Calculated properties

crystal; symmetry; system; theory; remark; result
(110) tetragonal Sc2RuSn surface; P4/mmm, tetragonal; 9.1 Å film; r2SCAN; -; E_vac − E_F 3.99 eV
monoclinic InVO4; C2/m; Cd substituting for In (site 1 of 2), 1 in 4; LDA; -; "net μ_spin per cell 1 μ_B; maximum site-projected spin moment 0.404 μ_B"
monoclinic TaWReS6; Cm, monoclinic; -; rVV10; -; "orientationally averaged effective hole mass (harmonic average) 0.769 mₑ; Hill shear modulus 35.88 GPa; Hill-averaged Young's modulus 89.13 GPa; Poisson's ratio (Voigt–Reuss–Hill average) 0.242"
HgAsP; R3m; -; PBEsol; without LO-TO splitting; ω_max(Γ) 417 cm-1
(001) orthorhombic SrBiAs surface; Cmcm, orthorhombic; 8.7 Å film; optB88-vdW; doubtful: it includes the strain energy of another functional's geometry; surface energy 0.41 J/m2
monoclinic Sb2AsS2; C2/m, monoclinic; -; HSE06+D3(BJ); -; average DOS within approximately ±0.4 eV of the Fermi level 0.009 states/eV per atom
BaNb4O6; P4/mmm; Ag substituting for Nb (5-fold site), 1 in 16; r2SCAN; -; average DOS within approximately ±0.4 eV of the Fermi level 0.214 states/eV per atom
trigonal CaMg2Hf9N3; P-3m1, trigonal; -; rMS-RPBEl; doubtful: it includes the strain energy of another functional's geometry; formation energy -0.45 eV per atom
monoclinic AlPS4; C2/m, monoclinic; freestanding sheet, 3 layers; r2SCAN+D4; -; ionization potential (IP) 6.39 eV
BaRhO6I; P312; -; mBEEF; doubtful: it includes the strain energy of another functional's geometry; formation energy -1.48 eV per atom
hexagonal LiO; -; Ca substituting for Li (Ca(Li)) (site 1 of 2), 1 in 36; HSE06; -; substitution energy E_sub 1.50 eV
hexagonal Ta3NbC2N2; P-6m2, hexagonal; -; HSE03; -; calculated bandgap 0.00 eV
cubic Rb2MgMnF6; Fm-3m, cubic; Ca substituting for Mg (Ca(Mg)), 1 in 4; r2SCAN; -; "unit cell dimension a 8.391 angstrom; doped-site bond distance d_avg, averaged over the 6 nearest neighbours 2.180 angstrom; volume change per atom 3.967 %"
ScSeCl; -; neutral Sc vacancy (V(Sc)) in a sheet, 36-atom cell, from the pure elements; r2SCAN+D3(BJ)-ATM; doubtful: it includes the strain energy of another functional's geometry; E_form 7.95 eV
(100) orthorhombic BaH2TeO2F4 surface; Pmn2_1, orthorhombic; 16.4 Å film; r2SCAN; -; surface energy 0.22 J/m2
spinel MnGa2O4; -; -; r2SCAN; "not the ground state; doubtful"; orientationally averaged effective hole mass (harmonic average) 1.379 mₑ